With PBEsol at r2SCAN's lattice, we obtain for the Sc-F pair (Sc_Si–Fᵢ) in 4H-carborundum (4H polytype, charge state -2, point group Cs) a ⟨d(F–Si)⟩ over 2 Si neighbors of the defect F of 1.913 Å.